Computed values

formula & space group & case & functional & remark & calculated band gap [eV] \\
\hline
BaMo2F8 & Immm & - & HSEsol & not the ground state & 3.33 \\
BrCl4Na5 & C2/m & (110) slab, film thickness 7.6 Å & HISS & - & 6.13 \\